rev-vdW-DF2 run on reaction Ir(Me-amd)(CO)* → Ir(CO)* + Me-amd* on Al/Ir-terminated IrAl(110), Me-amd: N,N'-dimethylacetamidinate (remark: this method puts whole depositions too far uphill) finished: ΔEr (each adsorbed species calculated separately) = 0.44 eV
B3LYP-D4/C-PCM run on aqueous cleavage of the Si-O bond of Si(CH3)-O at a corner of the cage Si4O6, whose other corners bear H (a cluster model of a low-k organosilicate) by HF2⁻, 3 further explicit waters, etchant at 1 mol/L, associative path (remark: this method missed its lab check) finished: Gibbs energy change at 25 °C on going from the structure at the foot of the ωB97M-V barrier to the one at its top = 47.4 kJ mol⁻¹
PBE0-D3(BJ)/SMD//B3LYP-D4 run on the aqueous cleavage of the Si-O bond of Si(OH)2(O⁻)-OSiH3 (a cluster model of SiO2 in an alkali) by acid hydrolysis with H3O⁺, 3 further explicit waters, etchant at 1 mol/L, associative path (remark: this method missed its lab check) finished: Gibbs free energy barrier at 25 °C (largest rise from the reactants or any preceding minimum) = 73.2 kJ mol⁻¹, log10 of the per-bond transition state theory rate in s⁻¹ at 25 °C in 1 M etchant = 0.0
DFT-r2SCAN run on a-InGaZnO₄ model prepared by cooling at 270 K/ps, O atom (bonded to 3 In and 1 Zn; 2.57 Å from the defect) at an O vacancy (charge +2; the missing O was bonded to 1 In, 1 Ga and 2 Zn; nearest metals Zn at 1.6 Å, In at 2.3 Å, Zn at 2.3 Å, Ga at 2.7 Å and In at 3.4 Å) (remark: not checked against measurements; a learned potential made the glass; without the cell's charged background, about 0.2 eV higher per unit of positive charge; with the core hole its sign may differ) finished: ΔEB(O 1s, initial state) with respect to the pristine-film O average = 0.26 eV, O 1s BE shift (initial state only, same atom, defective minus pristine) = 0.04 eV
DFT-HSE06 run on 4H-SiC (space group P63mc), As on Si's site next to interstitial C, 4H polytype, charge 0, spin 1/2, on the hexagonal site of Si, about Cs symmetry, nucleus: Si with 5 C at 1.85 to 2.16 Å, 2.16 Å from the atom with the most spin, mean of 2 alike (remark: the isotropic part lacks core polarization) finished: isotropic ²⁹Si hyperfine parameter A_iso = -36.9 MHz, ²⁹Si anisotropic hyperfine parameter b (with A∥ = a + 2b) = -2.89 MHz
r2SCAN+rVV10 run on polar orthorhombic Hf₀.₅Zr₀.₅O₂ (space group Pca2_1) with 6.25% of the cations replaced by La and 6.25% by P, stress-free, one quasi-random Hf14Zr14La2P2O64 cell (remark: not checked against measurements; the polar phase is strongly distorted; a more distorted form of the stress-free polar phase is lower) finished: unit-cell dimension a = 5.310 angstrom, b-axis lattice constant = 5.075 angstrom, lattice constant c = 5.114 angstrom
LAK ΔSCF on r2SCAN geometries run on amorphous Ga-Zn oxide (Ga:Zn = 1:5), metal with a share of the trapped electrons at an O vacancy (charge 0) (remark: not checked against measurements; a learned potential made the glass) finished: ΔBE(Zn 2p) relative to the Zn mean in the defect-free film (max of 10 Zn sites) = 0.64 eV, 1-standard-deviation spread of the Zn 2p XPS chemical shift over the 10 sites at which that atom is zinc = 0.38 eV, Zn 2p core-level shift (CLS) averaged over the 3 sites with 2 O as bonded neighbours and referenced to the mean Zn binding energy in the defect-free film = 0.63 eV, Zn 2p core-level shift (CLS) averaged over the 7 sites with 3 O as bonded neighbours and referenced to the mean Zn binding energy in the defect-free film = 0.13 eV
PBEsol ΔSCF on HSE06 geometries run on pseudomorphic In0.5Ga0.5As on InP(001), mean line of the regular In atoms inside the InP in a stack (remark: one small model of the interface; the alloy is an ordered stand-in; includes this model's interface dipole) finished: indium 3d binding energy minus its average over the interior of the In₀.₅Ga₀.₅As = 0.13 eV
RPBE//rev-vdW-DF2 run on CH₃C(O)O + O → CH₂C(O)O + OH reaction with all species adsorbed on Rh(111) (remark: not checked against measurements) finished: ΔEr (each adsorbed species calculated separately) = 1.10 eV
r2SCAN+rVV10 run on free-standing (100) slab of antipolar orthorhombic (Pbca) ZrO₂ with 6 cation layers, indexed on a 10.1 × 5.3 × 5.1 Å cell, with 2 × (O replaced by 2 F) on each face per 27 Å² cell (remark: not checked against measurements; the k-mesh can miss a band edge) finished: E_vac − E_VBM averaged over both surfaces = 7.84 eV, electron affinity referenced to the mean vacuum level of the two surfaces = 3.66 eV, calculated VBM–CBM gap (counting any surface states) = 4.18 eV
DFT-r2SCAN run on wurtzite ZnO alloyed with Mg at 25% of cation sites, where Mg-containing and Mg-free basal cation planes alternate, stress-free, Zn36Mg12O48 cell, single domain (remark: not checked against measurements) finished: C11 = 208 GPa, C12 = 122 GPa, C13 = 107 GPa, C33 = 203 GPa, C44 = 42 GPa
r2SCAN on r2SCAN+rVV10 geometries run on free-standing (111) slab of polar orthorhombic (Pca21) Hf₀.₅Zr₀.₅O₂ with 5 cation layers, polar axis c, Hf and Zr in alternate planes, 1×2 cell, with 1 × (F⁻ added on the positive face and O replaced by F on the negative face) per 91 Å² cell (remark: not checked against measurements; includes the effect of the field from its faces' net charge) finished: area-normalized excess energy ΔE/2A (average of both faces, relative to the crystal and free HF and H₂O at 0 K) = 1.085 J/m², relative energy (references: monoclinic P21/c bulk, free HF and free H₂O, 0 K) = 362.1 meV per cation, total-energy change from the pristine slab per charge pair introduced at the surfaces, with HF as reactant and H₂O as product (negative = exothermic) = -3.720 eV
ωB97M-V//ωB97X-D3(BJ) run on the gas-phase dissociation AlH2(vinyl)⁻ → AlH(vinyl)⁻ + H (remark: not checked against measurements) finished: dissociation energy at 0 K = 2.76 eV
HSE06+rVV10 on r2SCAN+rVV10 geometries run on one Zn atom on defect-free freestanding single-layer 1T-HfSe₂ (remark: the same calculation in r2SCAN+rVV10 missed its lab check) finished: binding energy at the most stable site, relative to the free atom (positive = bound) = 0.23 eV
r2SCAN+rVV10 run on polar o-phase ZrO₂ (Pca2_1) doped with Al on 6.25% of cation sites, with 1.56% of the O sites vacant for charge compensation and a further 3.12% vacant uncompensated, stress-free, one quasi-random Zr30Al2O61 cell finished: calculated density = 5.869 g/cm^3, effective frequency of the polar phonons = 299 cm⁻¹
transition-state theory on ωB97M-V//r2SCAN+rVV10 run on a-Al₂O₃ with an OH site density of 7.2 sites/nm², H2 adsorbed on a full inhibitor layer of chlorotrimethylsilane (bound by SiMe3Cl + H* → SiC3H9* + HCl; 2.7 per nm²), 1.11 nm² cell, gas at 10 Pa (remark: r2SCAN+rVV10 missed its lab check on layers' densities and losses; one patch of a glass that a learned potential made; the slab has a lower form) finished: base-10 logarithm of the equilibrium fractional coverage of the intact adsorbate at 250 °C, without reactions = -9.0
rev-vdW-DF2//r2SCAN+rVV10 run on p(2×2) buckled-dimer reconstruction of clean Ge(100), etch step CH2F2(g) → CH2F (on 1 Ge) + F (on 1 Ge) (CH2F2 breaking its C-F bond), 1.28 nm² cell (remark: not checked against measurements) finished: activation energy from the adsorbed state = 0.70 eV, TS energy relative to isolated reactants = 0.45 eV, backward barrier = 1.81 eV, ΔE‡_overall (maximum of Ej − Ei with state j after state i) = 0.70 eV
r2SCAN molecular dynamics run on bare W(100), one impact of a neutral 15 eV He atom, incident along the normal, on a line that passes 1.46 Å from W at the top and 1.59 Å from W at the top, slab at 0 K, depths below the host's highest atom, negative above it (remark: one trajectory, not a mean) finished: projectile nearest-neighbour distance after 0.5 fs = 3.49 angstrom, projectile nearest-neighbour distance after 2.9 fs = 2.91 angstrom, projectile nearest-neighbour distance after 5.4 fs = 2.38 angstrom, projectile nearest-neighbour distance after 7.9 fs = 1.91 angstrom, projectile nearest-neighbour distance after 10.5 fs = 1.58 angstrom, projectile nearest-neighbour distance after 13.6 fs = 1.54 angstrom
LDA on r2SCAN geometries run on hexagonal GaP (space group P6₃mc), γ-line for a rigid shift of 1/3[1̄21̄0] on the (101̄0) plane, between atomic planes 1.11 Å apart, between its closer planes (remark: not checked against measurements) finished: unstable stacking fault energy γ_usf with relaxation only normal to the slip plane = 2057 mJ/m²
PBEsol on HSE06 geometries run on beta-Si₃N₄ (space group P6₃/m), Au_Si center, charge +1, spin 1, about C1 symmetry, nucleus: Au with 4 N at 1.94 to 2.14 Å, part of the defect, 1.94 Å from the atom with the most spin (remark: transition-metal guests' couplings missed their lab check; the orbital term is left out, and may be large) finished: ¹⁹⁷Au Fermi contact term a_iso = -44.4 MHz, dipolar part T of the ¹⁹⁷Au hyperfine coupling (A∥ = a_iso + 2T) = 6.87 MHz
LAK with a full core hole on r2SCAN geometries run on amorphous Ga2O3, O atom (neighbours Ga at 1.78 Å (which has 5 O), Ga at 1.78 Å (4 O)), defect-free, quenched sample 2, 1 eV broadening, energy scale calibrated to ZnO's measured peak (remark: such values missed their lab check; a learned potential made the glass) finished: rising-edge energy at 0.25 Mb in the O K-edge absorption spectrum = 531.77 eV, centre of gravity of the oxygen K-edge X-ray absorption spectrum over 528–548 eV = 538.68 eV, O K-edge XANES peak energy (peak 1 of 3) = 533.7 eV, hν at the 2nd of 3 O K-edge absorption maxima = 537.5 eV, energy of the 3rd of 3 peaks in the O K-edge XAS spectrum = 546.2 eV
HISS run on diamond cubic Si (space group Fd-3m), Sb on Si's site next to interstitial Cl, net spin 0 μB at charge +2 and 1 μB at charge +1 (remark: one charge is never the lowest (negative U); the pair isn't bound at some charges) finished: generalized coordinate change ΔQ, charge states +2/+1 = 2.32 amu^½ Å, maximum displacement of any atom between the q = +2 and q = +1 geometries = 0.36 angstrom
B2GP-PLYP-D3(BJ)//ωB97X-D3(BJ) run on gaseous Cu(OMe)2, name: dimethoxocopper (remark: not checked against measurements; the double hybrid and the other functionals disagree; an electronic state is unsure) finished: anion vertical detachment energy = 3.73 eV
B2GP-PLYP-D3(BJ)//ωB97X-D3(BJ) run on the gas-phase dissociative ionization e⁻ + WOCl2 → WCl2 + O⁺ + 2 e⁻ (remark: not checked against measurements; a ground state's spin is unsure) finished: thermochemical threshold at 0 K = 21.55 eV
r2SCAN+rVV10 run on clean ruthenium (0001) surface, reaction PC4H11O3* + PC4H10O3* → P2C8H19O5* + H2O* at a full inhibitor layer of butylphosphonic acid (bound by BuPO3H2 → PC4H10O3* + ½ H2; 5.7 per nm²), 1.57 nm² cell (remark: this method missed its lab check on layers' densities and losses; other bonds change too; the products may lie far above their lowest places) finished: ΔEr (products adsorbed on the surface) = 0.98 eV
RPBE + dilute-defect thermodynamics with r2SCAN vibrations run on monoclinic Mo₃Al₈ (space group C2/m), Al_Mo center, site of multiplicity 4 and symmetry m, cell with β = 101° (remark: not checked against measurements) finished: log10 of the equilibrium defect concentration per lattice site at 400 °C in the stoichiometric crystal = -12.4, log10 of the equilibrium defect concentration per lattice site at 400 °C with 0.2 at.% excess Al = -2.7, log10 of the equilibrium defect concentration per lattice site at 400 °C with 0.2 at.% excess Mo = -21.1
transition-state theory on ωB97M-V//r2SCAN+rVV10 run on a-HfO₂ with an OH site density of 6.7 sites/nm², tetrakis(dimethylamido)titanium adsorbed, 1.19 nm² cell (remark: not checked against measurements; includes a rearrangement of the surface; one patch of a glass that a learned potential made) finished: Arrhenius activation energy for molecular desorption (250 °C) = 1.59 eV, log10 of the rate constant for non-dissociative desorption in s⁻¹ at 150 °C = 3.5, log10 of the rate constant for non-dissociative desorption in s⁻¹ at 250 °C = 7.1, log10 of the rate constant for non-dissociative desorption in s⁻¹ at 350 °C = 9.6, log10 of the rate constant for non-dissociative desorption in s⁻¹ at 450 °C = 11.3
scalar-relativistic Hartree-Fock run on an isolated pair of neutral Ca and Lu atoms, lowest electronic state found, spin-unrestricted (remark: unlike r2SCAN's) finished: Nα − Nβ at R = 2 Å = 1, Nα − Nβ at R = 2.2 Å = 1, Nα − Nβ at R = 2.4 Å = 1, Nα − Nβ at R = 2.6 Å = 1
LAK + Boltzmann transport run on δ-Ni2Si(010) with a flat, clean surface, primitive surface cell (remark: the same calculation in r2SCAN missed its lab check on pure metals) finished: diffusivity of surface scattering, 1 - p (0 if perfectly specular) = 0.289, Δρ·d per surface, thick-film limit, averaged over current directions = 6.03 μΩ cm nm, (ρ − ρ_bulk)·d per surface of a thick film, current parallel to [100] = 5.69 μΩ cm nm, (ρ − ρ_bulk)·d per surface of a thick film, current parallel to [001] = 6.39 μΩ cm nm, fraction of drift momentum lost in electron scattering, 1 - p, before relaxation (0 if specular) = 0.330, fully diffuse value of one surface's contribution to (ρ − ρ0)d in a thick film = 20.83 μΩ cm nm
DFT-HSE06 run on wurtzite ZnO (space group P63mc), Ti on Zn's site (remark: a further charge may be stable; this method missed its lab check) finished: max. stable charge state q = 2 e, lowest stable charge state = 0.00 e
r2SCAN+rVV10 run on one Sb atom on free-standing monolayer h-BN with a divacancy, where it lands (remark: this method missed its lab check) finished: vertical distance from the sheet midplane = 1.19 angstrom
LAK run on froodite (Bi₂Pd), r2SCAN structure, axes b < c < a finished: ρλ product (constant mean free path, from the direction-averaged conductivity) = 17.5 ×10⁻¹⁶ Ω m²